crystal, symmetry, system, theory, E_f [eV]
Ga6InAlN8, "P-42m, tetragonal", "neutral nitrogen vacancy (next to 3 Ga and 1 In), 32-atom cell, from the pure elements", GGA-PBEsol, 2.95
HfAgGe, I4/mmm, "neutral Ag-on-Ge antisite, 30-atom cell, from the pure elements", PET-OMat-S (machine-learned potential), 1.52